Computed values

We ran r²SCAN+rVV10 on pyrochlore La2Hf2O7(331) surface and found that its surface energy is 1.54 J/m2.
We ran r²SCAN on PdCrTe4 [P2/m] and found that its density is 7.04 g/cm³, its energy above competing phases is 14 meV/atom, its cohesive energy is 3.12 eV/atom and its states at Fermi level is 0.35 per eV per atom.
When HoAuIn [P-62m] is calculated with r²SCAN, the bulk modulus is 96 GPa.
When YTi7Si8O28 [P1] is calculated with r²SCAN+U, the bulk modulus is 162 GPa.
When In5P3Te3 [Pc] is calculated with HSE, the computed band gap is 0.61 eV.
We ran r²SCAN+rVV10 on the (11-2) surface of CaBiO3 [P21/c] and found that its surface energy is 1.00 J/m2.
When ZrSnSe4 [Imm2] is calculated with r²SCAN+rVV10, the net moment is 0.00 μB/atom.
When In2AsS [P4/mmm] is calculated with r²SCANh, the density is 6.29 g/cm³ and the energy above competing phases is 140 meV/atom.
We ran DD-r²SCANH with spin-orbit coupling on InAl2N3 [Cmc2_1] and found that its excess of the least direct gap over the band gap by DD-r2SCANH is 0.04 eV.
When the (010) surface of CrB-type YCo [Cmcm] is calculated with the study of a molecule's splitting in DFT (r²SCAN, on a path from the gas that only a learned potential relaxed) (remark: on (010)), the barrier to splitting gaseous H2O in r2SCAN is 0.00 eV.
We ran r²SCAN on an isolated Ni impurity in ordered W0.75Mo0.25 [Fm-3m] and found that its heat of solution of Ni is 1.19 eV, its heat of solution of Ni at saturation is 1.28 eV and its change of volume by one atom of Ni is -4.1 Å³.
We ran r²SCAN on Nd3BiO6 [R-3] and found that its volume is 17.3 Å³/atom.
We ran an optimally tuned hybrid (PBE-based, with a spin-orbit correction) on CsZn4P3 [P4/mmm] and found that its computed excess of the least direct gap over the band gap, by the optimally tuned hybrid is 0.00 eV.
We ran derived from HSE06, and from the study of doping limits (r²SCAN+rVV10, against HSE06's band edges) on AgCuInGaTe4 [I-4] and found that its span between the two doping limits is 0.82 eV.
When orthorhombic ZnSiN2 [Pna21] is calculated with a search for surface states (r²SCAN), the computed reach of empty surface states into the gap is 0.58 eV, the computed reach of filled surface states into the gap is 0.77 eV and the computed part of the gap that surface states fill is 1.35 eV.
When ZnAlSbTe [R3m] is calculated with G0W0 with spin-orbit coupling, the computed band gap is 2.07 eV.
When GaSiSe3 [P-31m] is calculated with G0W0@r²SCAN (with r²SCAN's spin-orbit coupling added), the computed least direct gap by G0W0 with spin-orbit coupling is 2.03 eV and the computed excess of the least direct gap over the band gap by G0W0 with spin-orbit coupling is 0.27 eV.
We ran the study of a defect (r²SCAN, against HSE06's band edges, with one trapped carrier's self-interaction removed) on interstitial Ag in Ca4GeN4 [P21/c] and found that its defect's formation energy in mid-gap, under the growth that favours it is 2.31 eV and its mid-gap cost of interstitial Ag from its element is 2.30 eV.
We ran G0W0@r²SCAN on Sr5Sn2As6 [Pbam] (start: r²SCAN) and found that its least direct gap by G0W0 from r2SCAN is 0.92 eV and its excess of the least direct gap over the band gap by G0W0 from r2SCAN is 0.05 eV.
We ran r²SCAN+rVV10 on Y2IrO6 [P2_1/c] and found that its computed band gap is 0.63 eV.
When Ba3GaO5 [I4/mcm] is calculated with r²SCAN, the density is 6.02 g/cm³, the energy above competing phases is 57 meV/atom, the cohesive energy is 5.09 eV/atom and the states at Fermi level is 0.58 per eV per atom.
When Cu2HgGeTe2Se2 [C2] is calculated with r²SCAN+rVV10, with faces that a learned potential relaxed and DFT didn't, the formation energy of a 5 nm particle, from slabs that a learned potential relaxed and DFT didn't is -0.098 eV per atom.
When the (101) surface of MnCoB [Fmmm] is calculated with r²SCAN, the surface energy is 2.46 J/m2.
When Sn7Ge16MoO48 [P1] is calculated with r²SCAN, the energy of formation is -1.76 eV/atom.
When SrRhSn4 [Cmcm] is calculated with r²SCAN+rVV10, the volume is 24.7 Å³/atom.
When beta-Li3VO4 is calculated with r²SCAN+rVV10, the density is 2.72 g/cm³, the energy above competing phases is -151 meV/atom and the cohesive energy is 5.21 eV/atom.
When Ag2HgSiS4 [I-42m] is calculated with an optimally tuned hybrid with spin-orbit coupling, the computed band gap is 1.83 eV.
We ran r²SCAN on Li6HfZr2N6 [P-31m] and found that its computed band gap is 2.16 eV.
We ran r²SCAN+rVV10 on Cd2AlSbTe2 [P3m1] and found that its energy of formation is -0.41 eV/atom.
We ran the study of doping limits (r²SCAN, against HSE06's band edges) on ringwoodite (Mg2SiO4) and found that its n-type doping limit below the conduction-band bottom is 1.92 eV and its p-type doping limit above the valence-band top is 1.00 eV.
When NbAl2 [P6_3/mmc] is calculated with r²SCAN, the density is 5.17 g/cm³, the cohesive energy is 4.90 eV/atom and the states at Fermi level is 0.595 per eV per atom.
When Ba7Sn(BO3)6(11-20) surface [R-3] is calculated with r²SCAN, the ionization energy is 3.69 eV.